DFT results

A two-dimensional structure of ReMoS<sub>4</sub> [Pc, monoclinic] (N = 2 layers) was studied in optB88-vdW, where its cleavage energy E<sub>cl</sub> equals 0.50 J m-2.
Within rVV10, a sheet of Mg2MnI6 [P-31m] (1 layer) is found to have a cleavage energy E<sub>cl</sub> of 0.27 J m-2.